Computed values

According to DFT (PBEsol), a (10-10) slab of Cs2MgCdBr6 (cesium magnesium cadmium bromide) (space group P-3m1, trigonal) (thickness t = 19.7 Å) has an E_vac − E_CBM of 2.52 eV.

According to HSE06@PBE, a sheet of SnPtS2Se2 (space group P2/m, monoclinic) (2L) has an E_vac − E_CBM of 4.58 eV.

At the revPBE level, a (001) slab of Sc2TaNbO8 (scandium tantalum niobium oxide) (space group Immm, orthorhombic) (thickness t = 6.8 Å) shows an E_vac − E_CBM of 3.68 eV.

At the WC level, a (11-20) slab of CaHgF2I2 (space group R-3m, rhombohedral) (thickness t = 5.9 Å) shows an E_vac − E_CBM of 3.72 eV.